Computed values

nickel monosilicide [#62], suspended (001)-oriented film, 0.84 nm in thickness,, 12 atomic layers, both faces Si-terminated and cut 0.59 Å above the next Ni layer, with 5.9 N atoms/nm² adsorbed in an ordered layer on the top face, 300 K, current along [100] / PBEsol on rescaled r2SCAN geometries (remark: not checked against measurements; for the clean film: a slightly lower magnetic state may exist) / ballistic conductance normalised by that of the bare film for the same transport direction 0.872
Rh [Fm-3m], free-standing 0.76 nm thick (100) film, 4 atomic layers, with 6.9 O atoms/nm² adsorbed in an ordered layer on the top face, 300 K, current along [001] / r2SCAN (remark: not checked against measurements; for the clean film: magnetic here, unlike the bulk, perhaps spuriously; for the clean film: functionals differ widely on its moments) / ballistic conductance normalised by that of the bare film for the same transport direction 0.816
iridium [#225], suspended (110)-oriented film, 1.09 nm in thickness,, 8 atomic layers, with 9.5 F atoms/nm² adsorbed in an ordered layer on the top face, 300 K, current along [001] / PBEsol on rescaled r2SCAN geometries (remark: not checked against measurements; functionals differ widely on its moments; for the clean film: a lower magnetic state may have been missed) / ballistic conductance normalised by that of the bare film for the same transport direction 0.640
tantalum nitride [#187], suspended (0001)-oriented film, 0.72 nm in thickness,, 5 atomic layers, both faces Ta-terminated, with 6.7 N atoms/nm² adsorbed in an ordered layer on the top face, 300 K, current along [1-100] / r2SCAN (remark: not checked against measurements; for the clean film: magnetic here, unlike the bulk, perhaps spuriously; for the clean film: functionals differ widely on its moments; for the clean film: not relaxed again in its lowest spin state; for the clean film: another spin state competes) / ballistic conductance normalised by that of the bare film for the same transport direction 1.09
molybdenum [#229], suspended (100)-oriented film, 0.63 nm in thickness,, 4 atomic layers, with 10.1 F atoms/nm² adsorbed in an ordered layer on the top face, 300 K, current along [001] / r2SCAN (remark: not checked against measurements; for the clean film: magnetic here, unlike the bulk, perhaps spuriously; for the clean film: functionals differ widely on its moments) / ballistic conductance normalised by that of the bare film for the same transport direction 0.696